Cr3AlB4 (Pmmm) (+1.5% uniaxial strain along [010]) was studied in SevenNet-l3i5 (machine-learned potential), where its strain energy equals 1.853 meV atom⁻¹ and its uniaxial tensile stress (negative in compression) equals 4.553 GPa.

A 2D form of Bi₂SSeTe (+1.5% biaxial strain in its plane) was studied in PBEsol, where its strain energy equals 2.854 meV atom⁻¹ and its average in-plane stress (tensile positive) equals 1.150 N/m.

rhombohedral ordered HgSe₀.₅Te₀.₅ (R3m) (+1% uniaxial strain along [0001]) was studied in Stillinger-Weber (force field), where its strain energy equals 0.499 meV atom⁻¹ and its uniaxial tensile stress (negative in compression) equals 0.519 GPa.

Within SevenNet-l3i5 (machine-learned potential), cubic Ti₃NbC₄ (P4̄3m) (+2% uniaxial strain along [110], other dimensions held) is found to have a strain energy of 4.074 meV atom⁻¹ and a uniaxial tensile stress (negative in compression) of 4.796 GPa.

Nb2CN (R-3m) (+2.4% biaxial strain in the (0001) plane) was studied in SevenNet-l3i5 (machine-learned potential), where its strain energy equals 13.96 meV atom⁻¹ and its avg. in-plane stress (+ = tension) equals 8.195 GPa.

Within PET-OMat-S+D3(BJ) (machine-learned potential), rhombohedral ordered AlAs₀.₅Sb₀.₅ (R3m) (+1.6% biaxial strain in the (0001) plane, other dimensions held) is found to have a strain energy of 5.939 meV atom⁻¹ and an avg. in-plane stress (+ = tension) of 2.235 GPa.

Within PET-OMat-S (machine-learned potential), trigonal InGaAlN₃ (P3m1) (+1.5% biaxial strain in the (11-20) plane) is found to have a strain energy of 6.159 meV atom⁻¹ and an avg. in-plane stress (+ = tension) of 6.159 GPa.

rhombohedral ordered CdS₀.₆Se₀.₄ (R3m) (+1% biaxial strain in the (0001) plane) was studied in Stillinger-Weber (force field), where its strain energy equals 2.034 meV atom⁻¹ and its avg. in-plane stress (+ = tension) equals 1.239 GPa.

SnGe3 (R3m) (-1.5% uniaxial strain along [11-20]) was studied in GFN1-xTB (tight binding), where its strain energy equals 1.381 meV atom⁻¹ and its uniaxial tensile stress (negative in compression) equals -1.059 GPa.

Within PBE, cubic Ba₂Si (dibarium silicide) (Fm3̄m) (-1.5% biaxial strain in the (001) plane) is found to have a strain energy of 3.299 meV atom⁻¹ and an avg. in-plane stress (+ = tension) of -0.858 GPa.

Within PET-OMat-S (machine-learned potential), PtPdGeSi (Pmn21) (+2% uniaxial strain along [001]) is found to have a strain energy of 2.275 meV atom⁻¹ and a uniaxial tensile stress (negative in compression) of 2.321 GPa.

orthorhombic MnNiF₄ (Cmmm) (+2.25% biaxial strain in the (100) plane) was studied in HSE06 (remark: doubtful: it includes the strain energy of another functional's geometry), where its strain energy equals 1.966 meV atom⁻¹.

Within PBE, orthorhombic GeSi₂O₆ (C222) (-0.5% uniaxial strain along [001]) is found to have a strain energy of 0.096 meV atom⁻¹ and a uniaxial tensile stress (negative in compression) of -0.401 GPa.

Within r2SCAN, InGaO3 (R3c) (+1.6% biaxial strain in the (11-20) plane, other dimensions held) is found to have a strain energy of 6.480 meV atom⁻¹ and an avg. in-plane stress (+ = tension) of 6.013 GPa.

Within PBEsol, monoclinic ordered Hf₀.₂₅Ti₀.₇₅Si (Pm) (-4.5% uniaxial strain along [100], other dimensions held) (remark: doubtful) is found to have a strain energy of 34.34 meV atom⁻¹.

rhombohedral ordered Sc₀.₈Al₀.₂N (R3̄m) (+2.4% shear strain between [11-20] and [1-100]) was studied in SevenNet-0+D3(BJ) (machine-learned potential), where its strain energy equals 2.055 meV atom⁻¹ and its shearing stress equals 2.607 GPa.